Sc3In3AlN7 [Cm], V(N)[0] defect (next to 2 Al, 3 In and 1 Sc), 28 atoms per supercell, pure elements as reference by SevenNet-0 (machine-learned potential) -> defect formation enthalpy ΔHf 2.1 eV
scandium diboride [Cmmm] by DFT-PBEsol -> calculated density 3.756 g cm⁻³, mean NN distance 2.038 angstrom, mean nearest-neighbour (NN) distance of scandium for a coordination number of 12 2.507 angstrom [experiment: ScB2 (AlB2 type, P6/mmm): density = 3.67 g/cm³ (298 K)]
orthorhombic ruthenium diboride by optB88-vdW (remark: doubtful: it includes the strain energy of another functional's geometry) -> E_f -0.2 eV/atom
B3AlP2As2 [Cm], (010) surface, 8.5 Å film by DFT-PBE -> VBM depth below vacuum 5.1 eV
potassium fluoride (110) [Fm-3m], 16.9 Å slab by DFT-PBEsol -> VBM depth below vacuum 5.6 eV [experiment: KF (Fm-3m): ionisation energy = 10.44 eV (photoelectric threshold)]
BiMoN3 [P4mm], freestanding sheet, 1-layer-thick film by DFT (LDA) -> computed minimum direct band gap 0.261 eV
MnP2GeSe6 [C2] by DFT-PBE (remark: doubtful: it includes the strain energy of another functional's geometry) -> E_f -0.2 eV/atom
Rb2CdI4 [I4/mmm] by DFT-PBE -> E_f -1.3 eV/atom
vacancy-ordered double perovskite rubidium hexachloropalladate(IV), (111) surface, 22.7 Å slab by PET-OMAD-S (machine-learned potential) -> surface formation energy 0.1 J m⁻²
Mg3SSe2 [P3m1], Sb substituting for S, 1 in 4 by r2SCAN+rVV10 -> total spin moment per cell 0.999 μB, maximum site-projected spin moment 0.296 μB
HfMoCN (11-20) [P3m1], 4.5 Å slab by DFT (LDA) -> near-Fermi-level density of states (DOS, window half-width ≈ 0.2 eV) 0.768 states/eV per atom
indium(II) telluride, Pb(In) defect in a sheet, Pb doping level: 5.56% by DFT-PBE (remark: doubtful: the k-mesh, or the interpolation on it, may be too coarse) -> vacuum work function 4.5 eV